Task: estimate the DFT (r2SCAN) result for Au3CuSn4 (space group P2/m) (-2.4% biaxial strain in the (010) plane, other dimensions held).
Answer: average nearest-neighbor distance 2.690 Å, shortest bond length from Sn to its first coordination sphere 2.717 Å and first-shell Sn bond distance (max.) 2.922 Å

Q: What does DFT (LDA) give for HfMoCO (space group P3m1) (on the lattice of HfMoCN)?
A: The average nearest-neighbor distance is 2.182 Å and the ⟨d⟩ from the O site to its 6 NNs is 2.243 Å.

Q: What does DFT (PBEsol) give for Hg6S5Se (space group P-4m2) (on the lattice of Cd6S5Se)?
A: The average nearest-neighbor distance is 2.533 Å and the ⟨d⟩ from the Hg site to its 4 NNs is 2.541 Å.

Task: estimate the rev-vdW-DF2 result for InScPI (space group P-6m2) (on the lattice of InScAsI).
Answer: average nearest-neighbor distance 2.694 Å and ⟨d⟩ from the P site to its 4 NNs 2.481 Å

Q: What does DFT (PBE) give for NaBiZr2O6 (space group P4mm) (on the lattice of NaBiTi2O6)?
A: The average nearest-neighbor distance is 2.045 Å and the mean first-shell distance at the Zr site is 1.930 Å.

Q: What does DFT (PBE) give for AgZrS2 (space group R3m) (on the lattice of LiZrS2)?
A: The average nearest-neighbor distance is 2.595 Å and the ⟨d⟩ from the Ag site to its 6 NNs is 2.711 Å.

Task: estimate the DFT (PBEsol) result for MgAg2 (space group Fd-3m) (on the lattice of MgCu2).
Answer: average nearest-neighbor distance 2.596 Å and ⟨d⟩ from the Ag site to its 6 NNs 2.455 Å

Task: estimate the DFT (r2SCAN) result for CdZnHf4O10 (space group Amm2) (on the lattice of CdZnGe4O10).
Answer: average nearest-neighbor distance 1.918 Å and ⟨d⟩ from the Hf site to its 6 NNs 1.990 Å